Computed values

tetragonal HfIn₂Ga (I4/mmm, tetragonal) was studied in DFT-r2SCAN, where its ΔEf equals -0.26 eV atom⁻¹.
Within DFT-r2SCAN, trigonal Ag₂ScInO₄ (P3̄m1, trigonal) is found to have a G-modulus of 35.2 GPa, a modulus of elasticity of 97.0 GPa, a Poisson's ratio σ of 0.38, a density of 6.40 g/cm3, a K of 127 GPa and a universal elastic anisotropy (AU) of 6.8.
Within r2SCAN+rVV10, monoclinic KBeInCl₄ (P2₁/m, monoclinic) is found to have a bulk modulus of 18 GPa.
Within DFT-r2SCAN, orthorhombic TaFeGa (Imma, orthorhombic) is found to have an interband imaginary permittivity ε″ at 3 eV of 15 and an interband imaginary permittivity ε″ at 5 eV of 10.